{"formula": "Zr2AtBr5", "sg": "Amm2", "xc": "r²SCAN+rVV10", "mean Bader charge (Zr) [e]": 1.80, "mean Bader charge (At) [e]": -0.47, "mean Bader charge (Br) [e]": -0.63}
{"formula": "C20H18N4O12S2", "sg": "#2", "xc": "r²SCAN+rVV10", "mean Bader charge (C) [e]": 0.41, "mean Bader charge (H) [e]": 0.34, "mean Bader charge (O) [e]": -1.32, "mean Bader charge (N) [e]": -1.33, "mean Bader charge (S) [e]": 3.39}
{"formula": "Pd6SbZn5", "sg": "#65", "xc": "r²SCAN", "mean Bader charge (Pd) [e]": -0.45, "mean Bader charge (Zn) [e]": 0.48, "mean Bader charge (Sb) [e]": 0.31}
{"formula": "Al2Ni4YZn", "sg": "#166", "xc": "r²SCAN", "mean Bader charge (Y) [e]": 1.69, "mean Bader charge (Ni) [e]": -1.28, "mean Bader charge (Zn) [e]": 0.16, "mean Bader charge (Al) [e]": 1.64}
{"formula": "Ca2CdO6Te", "sg": "#14", "xc": "r²SCAN", "mean Bader charge (Ca) [e]": 1.62, "mean Bader charge (Cd) [e]": 1.35, "mean Bader charge (Te) [e]": 3.41, "mean Bader charge (O) [e]": -1.33}
{"formula": "LaPdAuIn2", "sg": "P4/nmm", "xc": "r²SCAN", "mean Bader charge (La) [e]": 1.64, "mean Bader charge (Pd) [e]": -0.87, "mean Bader charge (Au) [e]": -1.34, "mean Bader charge (In) [e]": 0.28}
{"formula": "ScCo5Ga7", "sg": "Imm2", "xc": "r²SCAN", "mean Bader charge (Sc) [e]": 1.56, "mean Bader charge (Co) [e]": -0.30, "mean Bader charge (Ga) [e]": -0.01}
{"formula": "BiSn3S6", "sg": "P21/m", "xc": "r²SCAN+rVV10", "mean Bader charge (Bi) [e]": 1.34, "mean Bader charge (Sn) [e]": 1.36, "mean Bader charge (S) [e]": -0.90}